Relaxed structures from a DFT study of interstitial H near the interface of Si2N2O on Si(001)

They can include metastable forms and reference structures, such as a clean host or a free molecule. Learned potentials proposed many of the starting structures, and made any amorphous part.

A periodic cell (H9N50O25Si161, charge +1), relaxed in r2SCAN:
245
Lattice="11.5491 0 0 0 11.5491 0 -0.0578 0.2343 28.0609" pbc="T T T"
O 7.366 7.506 0.091
N 11.312 0.219 0.163
N 3.449 3.204 0.289
Si 6.549 11.451 0.647
Si 9.496 3.92 0.713
Si 5.042 3.358 0.803
Si 5.915 7.708 0.838
Si 1.365 0.293 0.878
Si 1.379 7.761 0.895
Si 9.695 0.095 0.976
Si 10.495 7.819 0.982
Si 2.075 3.982 1.113
H 5.183 4.632 1.788
Si 1.898 9.794 2.042
Si 9.666 5.88 2.071
Si 5.966 9.669 2.123
Si 5.811 1.697 2.17
Si 9.535 2.066 2.234
Si 9.768 9.678 2.249
Si 1.963 5.965 2.331
Si 1.669 2.059 2.392
Si 5.681 6.035 2.441
Si 3.889 9.775 3.388
Si 3.784 1.915 3.507
Si 7.765 5.86 3.532
Si 7.653 2.01 3.596
Si 11.517 5.773 3.591
Si 7.807 9.636 3.575
Si 0.099 9.749 3.622
Si 11.365 2.039 3.736
Si 3.788 5.973 3.767
Si 7.708 0.049 4.919
Si 3.828 0.05 4.91
Si 3.853 3.889 4.884
Si 7.685 3.944 4.924
Si 0.002 7.768 4.918
Si 11.519 0.079 5.014
Si 11.494 3.946 5.041
Si 7.715 7.758 4.968
Si 3.857 7.949 4.965
Si 1.924 0.08 6.311
Si 5.767 0.072 6.266
Si 9.591 0.057 6.343
Si 1.937 3.903 6.277
Si 5.755 3.948 6.269
Si 9.568 3.94 6.346
Si 1.916 7.809 6.306
Si 5.777 7.818 6.323
Si 9.641 7.767 6.328
Si 5.774 2.017 7.621
Si 1.949 5.835 7.621
Si 1.934 2.008 7.661
Si 9.596 2.002 7.677
Si 9.601 5.845 7.7
Si 5.745 5.853 7.652
Si 1.9 9.718 7.683
Si 5.773 9.74 7.682
Si 9.595 9.695 7.704
Si -0.006 2.01 9.007
Si 3.858 2.031 9.002
Si 7.671 2.015 9.022
Si 0.023 5.806 8.993
Si 3.831 5.825 9.024
Si 7.663 5.84 9.037
Si -0.011 9.708 9.047
Si 3.839 9.727 9.034
Si 7.672 9.731 9.066
Si 0.015 7.729 10.33
Si 3.835 7.762 10.34
Si -0.006 0.11 10.381
Si 3.848 0.137 10.377
Si 7.673 0.128 10.417
Si 0.006 3.907 10.408
Si 3.828 3.912 10.425
Si 7.673 3.909 10.421
Si 7.655 7.771 10.365
Si 9.624 7.732 11.642
Si 9.624 0.115 11.737
Si 1.926 0.174 11.733
Si 5.731 7.729 11.713
Si 1.927 7.765 11.7
Si 5.739 0.136 11.78
Si 1.905 3.904 11.822
Si 5.745 3.887 11.798
Si 9.622 3.899 11.77
Si 9.635 9.66 12.949
Si 1.916 9.748 12.956
Si 5.705 9.681 12.988
Si 5.759 5.82 13.12
Si 1.932 5.878 13.119
Si 9.584 5.865 13.063
Si 9.666 1.989 13.185
Si 1.9 2.004 13.269
Si 5.731 2.017 13.261
Si 7.677 9.543 14.204
Si 3.783 9.702 14.338
Si 0.009 9.83 14.279
Si 11.502 5.995 14.39
Si 7.744 1.943 14.532
Si 3.861 5.805 14.51
Si 7.688 5.778 14.474
Si -0.023 2.044 14.695
Si 3.799 1.991 14.712
Si 7.669 11.369 15.589
Si 3.787 7.808 15.718
Si 7.608 7.751 15.733
Si -0.011 8.001 15.664
Si 0.008 4.193 15.848
Si 7.831 3.89 15.908
Si 3.805 11.446 15.908
Si 11.445 11.496 15.939
Si 3.815 4.008 16.085
Si 9.567 8.222 16.904
Si 5.854 10.692 16.887
Si 1.864 7.869 17.076
Si 5.659 8.179 17.06
Si 5.902 3.674 17.22
Si 1.833 11.105 17.25
Si 9.374 11.12 17.162
Si 9.748 4.417 17.324
Si 1.807 4.647 17.321
O 9.292 1.013 17.989
N 1.696 6.307 18.021
N 1.913 9.447 17.975
N 9.111 9.59 18.049
N 6.086 2.197 18.255
H 10.094 3.349 18.286
O 5.324 7.272 18.431
O 1.501 3.507 18.483
Si 9.776 6.58 18.458
N 1.934 0.658 18.597
N 6.312 4.696 18.619
Si 6.159 0.498 18.712
N 8.265 7.152 19.085
Si 1.732 2.203 19.406
Si 5.507 5.979 19.417
Si 8.852 1.462 19.472
Si 6.644 3.266 19.498
Si 8.306 8.847 19.47
N 11.026 7.049 19.637
N 4.861 11.21 19.589
Si 3.321 0.343 19.699
Si 1.12 6.559 19.671
Si 1.662 9.456 19.678
N 7.502 0.478 19.861
H 7.921 6.671 19.912
O 6.821 9.382 19.921
N 3.376 2.05 19.956
N 8.245 3.019 19.957
N 4.111 5.137 19.99
O 0.085 9.66 20.026
N 2.111 7.911 20.334
O 10.122 1.165 20.435
N 2.53 10.629 20.602
Si 4.12 3.412 20.65
Si 10.853 8.404 20.713
Si 5.512 10.004 20.729
O 5.713 3.121 20.84
N 1.34 5.312 20.769
O 6.276 6.468 20.829
N 0.808 2.485 20.923
N 9.233 8.787 20.937
Si 2.999 5.47 21.233
N 4.731 8.584 21.425
Si 7.492 0.335 21.574
Si 10.846 2.068 21.574
Si 8.434 3.269 21.671
O 10.046 3.496 21.778
Si 1.337 3.901 21.762
Si 3.079 8.124 21.8
N 3.056 3.874 21.867
N 6.026 11.128 21.971
H 7.694 4.441 22.119
Si 5.912 7.449 22.099
O -0.017 8.195 22.181
Si 2.422 10.77 22.273
N 8.708 10.977 22.331
N 8.033 1.772 22.476
N 3.05 6.575 22.513
Si 8.685 9.293 22.472
N 7.17 8.473 22.744
O 3.608 11.717 22.742
O 1.065 11.401 22.834
N 2.598 9.251 22.983
Si 5.139 0.309 23.205
N 10.748 1.421 23.199
Si 9.133 0.72 23.389
N 5.172 2.021 23.375
H 6.04 2.538 23.359
N 0.796 4.261 23.414
N 5.377 6.384 23.463
H 6.769 8.843 23.608
Si 11.104 8.081 23.738
Si 0.798 1.07 23.869
N 2.185 2.112 23.934
O 7.938 6.048 23.876
N 10.529 6.505 23.936
N 9.737 9.131 23.908
Si 3.77 5.962 23.98
Si 3.86 2.592 24.263
N 3.484 4.3 24.436
Si 11.314 5.102 24.405
Si 1.874 3.665 24.636
Si 6.514 5.976 24.615
Si 2.208 9.361 24.637
Si 9.21 5.947 24.822
N 0.884 8.222 24.843
N 5.433 11.335 24.801
N 8.525 11.578 24.896
N 9.871 4.356 25.012
H 1.811 10.701 24.951
H 5.246 10.387 25.102
O 6.508 4.485 25.257
Si 9.205 10.041 25.265
O 0.548 0.699 25.434
N 3.212 6.771 25.407
O 3.475 9.287 25.734
O 6.428 7.122 25.781
N 4.096 2.028 25.933
N 0.675 5.529 25.859
Si 1.513 6.983 25.862
Si 5.41 0.955 26.045
N 6.848 1.955 26.148
O 8.067 9.206 26.094
O 8.918 6.695 26.24
N 9.786 1.744 26.335
N 1.579 3.204 26.297
O 10.4 10.487 26.286
Si 8.252 0.984 26.353
Si 9.762 3.439 26.439
Si 10.967 0.473 26.533
Si 6.878 3.622 26.596
Si 7.704 7.719 26.586
Si 3.555 7.932 26.639
Si 2.864 2.337 27.063
Si 0.793 4.412 27.229
N 8.368 3.895 27.359
N 1.993 7.669 27.382
O 5.437 11.653 27.453
O 5.798 4.204 27.639
H 10.031 8.186 27.632
O 2.357 0.928 27.73
N 10.786 3.996 27.693
O 4.705 7.994 27.749
N 8.134 0.278 27.994

A periodic cell (H9N50O25Si161, charge +1), relaxed in r2SCAN:
245
Lattice="11.5491 0 0 0 11.5491 0 -0.0578 0.2343 28.0609" pbc="T T T"
O 7.34 7.45 0.109
N 11.312 0.222 0.157
N 3.454 3.268 0.314
Si 9.487 3.887 0.704
Si 6.534 11.498 0.658
Si 5.868 7.698 0.814
Si 1.367 0.315 0.873
Si 5.032 3.648 0.858
Si 1.389 7.775 0.891
Si 9.693 0.096 0.968
Si 10.51 7.829 0.977
Si 2.056 3.994 1.113
Si 5.251 5.741 2.003
Si 9.723 5.865 2.045
Si 1.905 9.807 2.035
Si 5.806 1.826 2.109
Si 5.965 9.666 2.105
Si 9.532 2.055 2.244
Si 9.772 9.68 2.245
Si 1.945 5.968 2.334
Si 1.668 2.069 2.397
H 6.735 5.524 2.603
Si 3.9 9.766 3.376
Si 3.801 1.908 3.478
Si 7.633 1.994 3.579
Si 11.528 5.769 3.616
Si 7.803 9.636 3.558
Si 0.105 9.748 3.614
Si 11.366 2.032 3.737
Si 7.988 5.838 3.651
Si 3.786 5.925 3.755
Si 3.834 0.046 4.89
Si 7.704 0.042 4.912
Si 3.845 3.852 4.88
Si 0.01 7.771 4.919
Si 3.875 7.919 4.925
Si 11.521 0.071 5.014
Si 7.708 3.894 4.952
Si 7.707 7.774 4.967
Si 11.502 3.93 5.051
Si 1.933 0.071 6.301
Si 5.764 0.062 6.257
Si 1.945 3.887 6.286
Si 5.751 3.941 6.264
Si 1.939 7.791 6.289
Si 5.769 7.8 6.321
Si 9.648 7.757 6.327
Si 9.589 11.596 6.335
Si 9.59 3.926 6.373
Si 5.775 2.006 7.616
Si 1.951 5.825 7.618
Si 1.935 1.99 7.663
Si 9.6 1.98 7.687
Si 5.745 5.84 7.653
Si 9.601 5.841 7.707
Si 1.909 9.704 7.668
Si 5.772 9.73 7.673
Si 9.592 9.688 7.702
Si -0.001 1.995 9.012
Si 3.86 2.021 9.001
Si 7.668 2.005 9.022
Si 0.027 5.8 8.994
Si 3.83 5.816 9.024
Si 7.661 5.832 9.038
Si -0.004 9.694 9.035
Si 3.84 9.716 9.03
Si 7.667 9.72 9.062
Si 0.015 7.722 10.33
Si 3.834 7.754 10.339
Si -0.005 0.092 10.379
Si 3.849 0.126 10.374
Si 7.669 0.117 10.415
Si 0.005 3.897 10.406
Si 3.827 3.902 10.424
Si 7.671 3.899 10.42
Si 7.652 7.764 10.365
Si 9.621 7.726 11.639
Si 9.622 0.105 11.734
Si 1.926 0.164 11.731
Si 5.728 7.722 11.714
Si 1.926 7.758 11.7
Si 5.737 0.127 11.78
Si 1.904 3.896 11.821
Si 5.743 3.88 11.798
Si 9.621 3.891 11.768
Si 9.63 9.652 12.948
Si 1.913 9.741 12.957
Si 5.702 9.674 12.989
Si 5.755 5.813 13.12
Si 1.929 5.87 13.119
Si 9.58 5.857 13.061
Si 9.663 1.98 13.182
Si 1.897 1.996 13.267
Si 5.728 2.009 13.26
Si 7.674 9.538 14.205
Si 3.78 9.697 14.339
Si 0.005 9.824 14.278
Si 11.498 5.989 14.389
Si 7.741 1.937 14.53
Si 3.857 5.799 14.511
Si 7.684 5.772 14.473
Si -0.027 2.038 14.692
Si 3.796 1.986 14.711
Si 7.664 11.364 15.59
Si 7.601 7.746 15.732
Si 3.781 7.802 15.718
Si -0.019 7.995 15.662
Si 0.003 4.187 15.847
Si 7.826 3.885 15.907
Si 3.801 11.441 15.908
Si 11.438 11.492 15.936
Si 3.81 4.003 16.086
Si 9.56 8.219 16.903
Si 5.85 10.689 16.889
Si 1.855 7.866 17.074
Si 5.652 8.175 17.06
Si 5.898 3.67 17.223
Si 1.826 11.105 17.247
Si 9.367 11.117 17.164
Si 9.741 4.413 17.323
Si 1.799 4.643 17.321
O 9.288 1.009 17.993
N 1.687 6.303 18.019
N 1.902 9.446 17.969
N 9.104 9.587 18.048
N 6.084 2.193 18.256
H 10.086 3.345 18.285
O 5.316 7.267 18.428
O 1.49 3.507 18.485
Si 9.767 6.577 18.456
N 1.929 0.662 18.589
N 6.308 4.693 18.62
Si 6.157 0.495 18.715
N 8.255 7.149 19.081
Si 1.723 2.204 19.409
Si 5.499 5.976 19.417
Si 8.849 1.458 19.477
Si 6.64 3.263 19.501
Si 8.295 8.844 19.47
N 11.016 7.044 19.635
N 4.856 11.211 19.59
Si 3.316 0.344 19.692
Si 1.11 6.555 19.67
Si 1.651 9.454 19.672
N 7.499 0.474 19.864
H 7.911 6.667 19.907
O 6.81 9.38 19.918
N 3.368 2.05 19.955
N 8.24 3.015 19.963
N 4.103 5.134 19.988
O 0.074 9.655 20.024
N 2.101 7.908 20.326
O 10.119 1.162 20.439
N 2.52 10.63 20.587
Si 4.113 3.41 20.652
Si 10.841 8.399 20.712
Si 5.505 10.005 20.732
O 5.706 3.119 20.84
N 1.333 5.312 20.771
O 6.266 6.47 20.827
N 0.801 2.485 20.927
N 9.22 8.781 20.937
Si 2.992 5.469 21.232
N 4.719 8.587 21.426
Si 7.488 0.331 21.579
Si 10.84 2.064 21.581
Si 8.428 3.263 21.678
O 10.04 3.493 21.784
Si 1.331 3.9 21.767
Si 3.066 8.124 21.792
N 3.049 3.874 21.867
N 6.021 11.128 21.974
H 7.686 4.435 22.125
Si 5.901 7.45 22.098
O -0.033 8.186 22.179
Si 2.409 10.777 22.258
N 8.706 10.972 22.331
N 8.029 1.766 22.482
N 3.045 6.577 22.509
Si 8.674 9.288 22.474
N 7.154 8.479 22.74
O 3.602 11.71 22.732
O 1.059 11.426 22.812
N 2.561 9.254 22.961
Si 5.129 0.31 23.207
N 10.74 1.421 23.208
Si 9.128 0.711 23.397
N 5.164 2.022 23.372
H 6.038 2.53 23.372
N 0.795 4.26 23.422
N 5.372 6.383 23.46
H 6.749 8.858 23.597
Si 11.085 8.066 23.736
Si 0.798 1.077 23.87
N 2.188 2.114 23.939
O 7.936 6.067 23.865
N 10.519 6.491 23.931
N 9.72 9.115 23.912
Si 3.766 5.967 23.977
Si 3.863 2.597 24.273
N 3.484 4.306 24.435
Si 11.306 5.096 24.411
Si 1.877 3.665 24.642
Si 6.514 5.962 24.604
Si 2.161 9.363 24.609
Si 9.199 5.938 24.819
N 0.865 8.207 24.837
N 5.411 11.336 24.805
H 1.73 10.69 24.923
N 8.512 11.555 24.899
N 9.861 4.346 25.009
H 5.197 10.394 25.106
O 6.545 4.457 25.213
Si 9.194 10.022 25.276
O 0.549 0.708 25.436
N 3.207 6.784 25.401
O 3.433 9.316 25.69
O 6.421 7.09 25.787
N 4.103 2.048 25.942
N 0.657 5.536 25.869
Si 1.508 6.981 25.864
Si 5.401 0.957 26.051
N 6.846 1.941 26.136
O 8.072 9.178 26.123
O 8.91 6.67 26.247
N 9.777 1.731 26.32
N 1.595 3.221 26.307
O 10.399 10.479 26.283
Si 8.243 0.969 26.352
Si 9.747 3.425 26.431
Si 10.963 0.468 26.526
Si 6.863 3.608 26.579
Si 7.692 7.688 26.602
Si 3.544 7.975 26.607
Si 2.897 2.385 27.094
Si 0.779 4.411 27.231
N 8.353 3.873 27.361
N 1.999 7.683 27.378
O 5.429 11.658 27.458
O 5.763 4.218 27.56
H 10.028 8.159 27.63
O 2.374 0.968 27.749
N 10.774 3.973 27.685
O 4.719 8.133 27.678
N 8.13 0.283 27.999

A periodic cell (H9N50O25Si161, charge +1), relaxed in r2SCAN:
245
Lattice="11.5491 0 0 0 11.5491 0 -0.0578 0.2343 28.0609" pbc="T T T"
O 7.361 7.481 0.109
N 11.334 0.231 0.179
N 3.515 3.371 0.341
Si 6.549 11.45 0.665
Si 9.493 3.922 0.758
Si 1.386 0.322 0.912
Si 5.897 7.639 0.868
Si 1.364 7.773 0.916
Si 9.707 0.092 0.994
Si 5.078 3.668 1.037
Si 10.48 7.814 0.997
Si 2.066 4.035 1.15
Si 5.851 1.768 2.111
Si 9.628 5.885 2.097
Si 5.966 9.638 2.117
Si 1.902 9.805 2.054
Si 5.605 5.723 2.203
Si 9.533 2.057 2.257
Si 9.764 9.675 2.264
Si 1.68 2.088 2.414
Si 1.922 5.99 2.376
Si 3.901 9.76 3.388
Si 3.816 1.933 3.488
Si 7.66 5.819 3.469
Si 7.644 1.992 3.611
Si 11.479 5.781 3.615
Si 7.795 9.62 3.582
Si 0.098 9.75 3.63
Si 11.37 2.05 3.749
Si 3.828 5.929 3.697
Si 3.845 0.052 4.888
Si 3.843 3.889 4.883
Si 7.678 3.942 4.914
Si 7.688 7.711 4.93
Si -0.009 7.771 4.931
Si 3.878 7.899 4.923
Si 7.706 11.58 4.925
Si 11.522 0.082 5.019
Si 11.482 3.952 5.06
Si 1.938 0.082 6.299
Si 5.767 0.066 6.268
Si 1.934 3.898 6.281
Si 5.751 3.941 6.265
Si 1.934 7.787 6.28
Si 5.775 7.806 6.314
Si 9.612 7.752 6.311
Si 9.59 11.601 6.344
Si 9.55 3.938 6.351
Si 5.769 2.013 7.622
Si 1.949 5.831 7.622
Si 1.932 2.001 7.662
Si 9.588 1.998 7.679
Si 5.743 5.846 7.651
Si 9.594 5.843 7.702
Si 1.912 9.705 7.659
Si 5.769 9.728 7.675
Si 9.585 9.681 7.694
Si -0.01 2.004 9.006
Si 3.856 2.027 9.005
Si 7.665 2.01 9.026
Si 0.02 5.803 8.992
Si 3.83 5.821 9.026
Si 7.658 5.837 9.04
Si -0.008 9.696 9.025
Si 3.838 9.719 9.031
Si 7.667 9.726 9.064
Si 0.015 7.727 10.328
Si 3.834 7.758 10.342
Si -0.008 0.097 10.372
Si 3.846 0.13 10.377
Si 7.668 0.122 10.419
Si 0.004 3.902 10.408
Si 3.826 3.908 10.428
Si 7.67 3.905 10.425
Si 7.652 7.769 10.369
Si 9.623 7.732 11.643
Si 9.624 0.109 11.736
Si 1.922 0.168 11.732
Si 5.729 7.728 11.719
Si 1.926 7.762 11.703
Si 5.736 0.131 11.784
Si 1.903 3.901 11.825
Si 5.743 3.884 11.803
Si 9.621 3.896 11.772
Si 1.915 9.746 12.962
Si 5.704 9.679 12.996
Si 9.634 9.658 12.955
Si 5.756 5.818 13.126
Si 1.931 5.875 13.124
Si 9.584 5.863 13.066
Si 9.666 1.985 13.187
Si 1.898 2 13.271
Si 5.73 2.013 13.266
Si 7.678 9.544 14.213
Si 3.781 9.701 14.347
Si 0.009 9.828 14.287
Si 11.501 5.994 14.397
Si 7.743 1.941 14.537
Si 3.859 5.804 14.519
Si 7.687 5.779 14.479
Si -0.024 2.042 14.7
Si 3.798 1.99 14.717
Si 7.67 11.37 15.601
Si 3.786 7.807 15.728
Si 7.608 7.751 15.742
Si -0.011 7.999 15.674
Si 7.83 3.89 15.914
Si 0.008 4.191 15.856
Si 3.806 11.447 15.917
Si 11.446 11.497 15.948
Si 3.814 4.006 16.095
Si 9.567 8.222 16.915
Si 5.855 10.695 16.9
Si 1.863 7.87 17.088
Si 5.658 8.18 17.069
Si 5.903 3.675 17.233
Si 9.376 11.121 17.175
Si 9.747 4.417 17.331
Si 1.805 4.647 17.333
Si 1.834 11.111 17.261
O 9.299 1.012 18.009
N 1.698 6.306 18.039
N 1.912 9.451 17.987
N 9.111 9.591 18.063
N 6.091 2.199 18.273
H 10.089 3.35 18.296
O 5.323 7.274 18.444
O 1.494 3.516 18.505
Si 9.776 6.58 18.467
N 1.94 0.67 18.608
N 6.311 4.697 18.636
Si 6.164 0.5 18.727
N 8.267 7.152 19.1
Si 1.733 2.212 19.424
Si 5.508 5.983 19.43
Si 8.859 1.465 19.49
Si 6.647 3.268 19.515
Si 8.306 8.848 19.482
N 4.864 11.221 19.611
Si 3.322 0.352 19.713
Si 1.123 6.555 19.688
N 11.028 7.043 19.652
Si 1.66 9.458 19.688
N 7.508 0.481 19.88
H 7.928 6.671 19.927
O 6.822 9.387 19.939
N 3.376 2.061 19.978
N 8.248 3.022 19.977
N 4.115 5.144 20.017
O 0.083 9.658 20.04
N 2.113 7.914 20.349
O 10.129 1.175 20.457
N 2.523 10.636 20.609
Si 4.124 3.42 20.675
Si 10.853 8.399 20.724
Si 5.516 10.016 20.745
N 1.347 5.315 20.798
O 6.277 6.48 20.842
O 5.716 3.123 20.859
N 0.818 2.491 20.953
N 9.233 8.784 20.953
Si 3.005 5.479 21.26
N 4.729 8.599 21.443
Si 7.501 0.338 21.593
Si 10.852 2.076 21.598
Si 8.438 3.27 21.689
O 10.05 3.503 21.803
Si 1.35 3.904 21.794
Si 3.075 8.139 21.815
N 3.071 3.885 21.905
N 6.033 11.136 21.994
H 7.694 4.439 22.137
Si 5.913 7.466 22.104
O -0.015 8.188 22.192
Si 2.42 10.787 22.279
N 8.72 10.979 22.346
N 8.04 1.774 22.498
N 3.048 6.592 22.537
Si 8.692 9.295 22.486
O 3.609 0.195 22.721
N 7.169 8.486 22.759
O 1.076 11.43 22.856
N 2.592 9.271 22.996
Si 5.131 0.324 23.213
N 10.754 1.431 23.226
Si 9.142 0.721 23.41
N 5.178 2.033 23.405
H 6.047 2.547 23.367
N 0.813 4.255 23.454
N 5.38 6.398 23.469
H 6.751 8.888 23.599
Si 11.108 8.069 23.748
Si 0.81 1.091 23.899
O 7.956 6.056 23.873
N 10.539 6.492 23.947
N 9.744 9.121 23.923
N 2.206 2.126 23.986
Si 3.774 5.987 23.999
Si 3.873 2.609 24.298
Si 11.316 5.092 24.433
N 3.509 4.322 24.49
Si 6.531 5.987 24.599
Si 2.187 9.367 24.647
Si 1.89 3.681 24.695
Si 9.218 5.951 24.835
N 5.383 11.346 24.814
N 0.887 8.206 24.851
N 8.529 11.565 24.91
N 9.863 4.354 25.04
H 1.757 10.694 24.972
H 5.172 10.404 25.118
O 6.521 4.468 25.217
Si 9.215 10.031 25.283
N 3.222 6.777 25.438
O 0.562 0.731 25.466
O 3.453 9.304 25.74
O 6.439 7.085 25.802
N 0.677 5.523 25.885
Si 1.515 6.98 25.887
N 4.138 2.096 25.99
Si 5.404 0.957 26.065
N 6.864 1.935 26.138
O 8.076 9.191 26.109
O 8.923 6.687 26.253
O 10.414 10.495 26.294
Si 8.264 0.957 26.374
N 9.782 1.746 26.355
N 1.622 3.231 26.362
Si 9.747 3.439 26.47
Si 6.927 3.587 26.528
Si 10.979 0.482 26.557
Si 7.707 7.708 26.612
Si 3.546 7.96 26.661
H 4.885 4.415 26.919
Si 2.927 2.413 27.155
Si 0.783 4.42 27.274
N 8.327 3.899 27.395
N 1.989 7.677 27.402
O 5.673 4.233 27.475
O 5.451 11.646 27.455
H 10.019 8.19 27.647
N 10.765 4.003 27.713
O 4.72 8.026 27.736
O 2.424 0.999 27.811
N 8.143 0.269 28.006

A periodic cell (H9N50O25Si161, charge -1), relaxed in r2SCAN:
245
Lattice="11.5491 0 0 0 11.5491 0 -0.0578 0.2343 28.0609" pbc="T T T"
O 7.366 7.484 0.098
N 11.322 0.236 0.176
N 3.482 3.34 0.363
Si 9.186 3.952 0.747
Si 6.531 11.494 0.679
Si 1.375 0.336 0.906
Si 5.106 3.703 0.896
Si 5.907 7.625 0.872
Si 1.372 7.767 0.922
Si 9.696 0.124 1.004
Si 10.493 7.807 1.024
Si 2.051 4.024 1.141
H 7.766 4.106 1.41
Si 1.908 9.811 2.047
Si 5.825 1.828 2.102
Si 9.698 5.856 2.102
Si 5.978 9.645 2.105
Si 9.552 2.101 2.236
Si 5.642 5.696 2.179
Si 9.764 9.688 2.252
Si 1.677 2.09 2.424
Si 1.946 5.983 2.374
Si 7.698 5.84 3.437
Si 3.912 9.762 3.383
Si 3.822 1.919 3.481
Si 7.652 1.989 3.577
Si 11.511 5.811 3.626
Si 7.801 9.622 3.582
Si 0.1 9.759 3.625
Si 11.362 2.046 3.743
Si 3.867 5.934 3.669
Si 7.707 0.045 4.912
Si 3.843 0.053 4.889
Si 3.852 3.89 4.861
Si 7.689 3.949 4.875
Si 7.703 7.706 4.926
Si 0.012 7.786 4.942
Si 3.887 7.895 4.914
Si 11.527 0.089 5.02
Si 11.497 3.958 5.047
Si 5.766 3.945 6.239
Si 1.942 0.079 6.302
Si 5.771 0.067 6.262
Si 9.589 0.055 6.337
Si 1.947 3.903 6.268
Si 9.555 3.946 6.328
Si 1.952 7.802 6.285
Si 5.787 7.814 6.305
Si 9.623 7.765 6.309
Si 5.776 2.021 7.607
Si 1.955 5.834 7.613
Si 5.749 5.847 7.635
Si 1.941 2.008 7.653
Si 9.595 2.008 7.664
Si 9.601 5.847 7.689
Si 1.922 9.711 7.669
Si 5.773 9.733 7.672
Si 9.593 9.689 7.694
Si -0.005 2.01 8.995
Si 3.864 2.033 8.997
Si 7.671 2.016 9.014
Si 0.025 5.808 8.983
Si 3.838 5.825 9.016
Si 7.663 5.842 9.028
Si -0.002 9.701 9.027
Si 3.847 9.728 9.035
Si 7.671 9.73 9.06
Si 0.018 7.729 10.325
Si 3.839 7.761 10.338
Si -0.003 0.105 10.367
Si 3.852 0.14 10.376
Si 7.672 0.129 10.412
Si 0.009 3.907 10.4
Si 3.832 3.913 10.421
Si 7.674 3.911 10.415
Si 7.656 7.772 10.362
Si 9.625 7.736 11.639
Si 9.627 0.115 11.731
Si 1.925 0.175 11.73
Si 5.733 7.732 11.715
Si 1.929 7.766 11.699
Si 5.742 0.138 11.782
Si 1.907 3.906 11.819
Si 5.747 3.89 11.798
Si 9.625 3.901 11.766
Si 5.707 9.684 12.993
Si 9.636 9.663 12.951
Si 1.916 9.751 12.958
Si 5.759 5.822 13.123
Si 1.932 5.88 13.121
Si 9.586 5.867 13.062
Si 9.668 1.99 13.184
Si 1.901 2.006 13.269
Si 5.733 2.02 13.264
Si 7.679 9.549 14.212
Si 3.782 9.706 14.345
Si 0.009 9.833 14.285
Si 11.502 5.999 14.394
Si 7.746 1.946 14.536
Si 3.861 5.809 14.516
Si 7.689 5.783 14.477
Si -0.023 2.048 14.698
Si 3.8 1.995 14.716
Si 7.667 11.373 15.601
Si 3.784 7.811 15.726
Si 7.609 7.756 15.74
Si -0.014 8.004 15.673
Si 7.83 3.895 15.914
Si 0.008 4.198 15.856
Si 3.805 11.45 15.917
Si 11.445 11.501 15.948
Si 3.814 4.013 16.095
Si 9.565 8.227 16.918
Si 5.853 10.699 16.903
Si 1.861 7.873 17.088
Si 5.658 8.182 17.069
Si 5.902 3.678 17.234
Si 9.372 11.125 17.175
Si 9.746 4.425 17.332
Si 1.804 4.652 17.334
Si 1.833 11.114 17.264
O 9.29 1.014 18.008
N 1.692 6.311 18.036
N 1.912 9.452 17.984
N 9.107 9.596 18.061
N 6.089 2.201 18.267
H 10.089 3.355 18.292
O 5.324 7.271 18.437
O 1.495 3.51 18.492
Si 9.776 6.587 18.475
N 1.933 0.667 18.608
N 6.315 4.701 18.631
Si 6.157 0.502 18.733
N 8.264 7.16 19.098
Si 1.73 2.212 19.427
Si 5.507 5.983 19.433
Si 8.854 1.462 19.495
Si 6.649 3.269 19.511
Si 8.303 8.855 19.489
N 4.857 11.216 19.608
Si 3.316 0.348 19.721
Si 1.119 6.557 19.694
N 11.023 7.046 19.658
Si 1.655 9.458 19.688
N 7.499 0.484 19.881
H 7.917 6.68 19.923
O 6.818 9.392 19.939
N 3.377 2.058 19.965
N 8.248 3.022 19.971
N 4.114 5.141 20.005
O 0.074 9.656 20.021
N 2.107 7.916 20.346
O 10.131 1.171 20.447
N 2.51 10.634 20.61
Si 4.124 3.414 20.673
Si 10.849 8.407 20.732
O 5.717 3.122 20.848
N 1.346 5.307 20.783
O 6.276 6.484 20.836
Si 5.512 10.017 20.758
N 0.813 2.488 20.942
N 9.229 8.792 20.953
Si 3.002 5.474 21.253
N 4.727 8.595 21.434
Si 7.489 0.344 21.601
Si 10.85 2.07 21.599
Si 8.435 3.271 21.691
O 10.048 3.499 21.782
Si 1.348 3.897 21.799
Si 3.075 8.135 21.818
N 3.066 3.88 21.886
N 6.02 11.146 21.995
H 7.697 4.449 22.121
Si 5.907 7.459 22.116
O -0.015 8.216 22.195
Si 2.409 10.785 22.286
N 8.712 10.985 22.337
N 8.035 1.778 22.494
N 3.044 6.586 22.524
Si 8.686 9.302 22.494
O 3.597 0.209 22.686
N 7.169 8.481 22.756
O 1.064 11.426 22.854
N 2.6 9.269 22.999
Si 5.11 0.336 23.22
N 10.745 1.426 23.219
Si 9.131 0.72 23.42
N 5.142 2.046 23.391
N 0.806 4.265 23.426
H 6.021 2.54 23.474
N 5.369 6.403 23.464
H 6.796 8.805 23.65
Si 11.097 8.081 23.757
Si 0.8 1.089 23.907
O 7.934 6.04 23.87
N 10.524 6.507 23.922
N 9.735 9.137 23.921
N 2.171 2.141 23.977
Si 3.764 5.977 24.003
Si 3.842 2.612 24.318
Si 11.313 5.108 24.403
N 3.469 4.323 24.463
Si 6.508 5.943 24.602
Si 1.856 3.702 24.714
Si 2.193 9.359 24.659
Si 9.209 5.932 24.817
N 5.35 11.338 24.809
N 0.879 8.212 24.855
N 8.505 11.565 24.904
N 9.882 4.348 24.979
H 1.779 10.697 24.955
O 6.45 4.418 25.137
H 5.152 10.39 25.1
Si 9.19 10.037 25.291
N 3.211 6.798 25.413
O 0.548 0.692 25.459
N 0.694 5.502 25.848
O 6.437 7.056 25.796
O 3.449 9.303 25.757
Si 1.513 6.969 25.884
N 4.094 2.064 25.979
Si 5.377 0.945 26.076
N 6.819 1.917 26.108
O 8.046 9.18 26.085
O 8.938 6.701 26.224
N 9.78 1.741 26.314
O 10.387 10.491 26.302
Si 8.239 0.991 26.371
N 1.582 3.221 26.368
Si 9.745 3.45 26.436
Si 6.814 3.595 26.519
Si 10.957 0.483 26.556
Si 7.702 7.689 26.601
Si 3.549 7.945 26.667
Si 2.914 2.435 27.162
N 8.309 3.893 27.212
Si 0.703 4.396 27.292
N 1.988 7.663 27.4
O 5.726 4.199 27.514
O 5.43 11.635 27.467
N 10.681 4.037 27.717
O 4.721 8.025 27.741
H 10.033 8.17 27.67
O 2.406 1.003 27.805
N 8.13 0.304 28.011
